formula  symmetry  system  experiment  functional  remark  result
ilmenite-type zinc metatitanate  R$\bar{3}$  vanadium dopant on a zinc site, 7.14% V  undoped ZnTiO3 (R-3): band gap 3.06 eV  DFT-HSE06  -  calculated widest gap near the Fermi level 2.839 eV; calculated gap between filled and empty levels 1.848 eV; net spin moment of the cell 3 μB; largest spin moment on one atom 2.313 μB
Cd4Zn3S6Se  R3m  neutral Cd vacancy (site 1 of 4), 42-atom cell  -  DFT-PBEsol  doubtful  net spin moment of the cell 0.486 μB; largest spin moment on one atom 0.082 μB
Mg$_{2}$Cd$_{4}$S$_{3}$Se$_{3}$  P2/m  chlorine dopant on a selenium site (ClSe) (next to 2 Cd and 4 Mg), 1 in 6  -  DFT-HSE06  doubtful: it includes the strain energy of another functional's geometry  substitution energy 0.0 eV
SrCuBi  P63/mmc  Co substituting for Cu, 1 in 8  -  vdW-DF  doubtful: it includes the strain energy of another functional's geometry  substitution energy 1.2 eV
SrTaIr2Al  I-4m2  (100) surface, 8.4 Å film  -  PET-OMat-S (machine-learned potential)  -  surface energy 1.4 J/m2
tungsten diarsenide  C2/m  ruthenium dopant on a tungsten site (RuW), 1 in 12  -  DFT-PBEsol  -  density of states within about 0.4 eV of the Fermi level 0.386 states/eV per atom
HgGeSe  P3m1  (11-20) surface, 9.8 Å film  -  MS0  doubtful: it includes the strain energy of another functional's geometry  surface energy 0.2 J/m2
Ag$_{9}$Cu  P4/m  (101) surface plane, 10.1 Å film  -  DFT (LDA)  doubtful: the cell, or its vacuum, may be too small for this result  work function 4.3 eV
ordered Ga$_{0.75}$Al$_{0.25}$P$_{0.875}$Sb$_{0.125}$  P1  neutral phosphorus monovacancy (VP) (site 5 of 7), 32-atom cell  -  MS-B86bl  doubtful: the moment doesn't fit the electron count, so bands are partly filled on this k-mesh  net spin moment of the cell 0.777 μB; largest spin moment on one atom 0.116 μB
Hf4CN  I-4m2  -  -  DFT-r2SCAN  -  volume 16 Å³/atom
NaAlP$_{2}$S$_{6}$  Fdd2  neutral lithium interstitial (Li$_\text{i}$), 40-atom cell, from the pure elements  -  DFT-PBEsol  -  defect formation energy -0.5 eV
W$_{4}$Rh$_{5}$Zn  P4/mmm  (101) surface plane, 8.2 Å film  -  HSEsol  -  work function 4.3 eV